Computed values

Task: estimate the HSE06 result for BeHg3S4 (P-43m).
Answer: calculated lowest direct band-gap energy E_dir 1.529 eV, hole effective mass mh* harmonically averaged over directions 0.861 m₀ and median ħω of optical transitions 6.022 eV

Q: What does PBEsol give for Tl2InBi3 (P4/mmm, #123)?
A: The V/N is 29.3 Å^3/atom.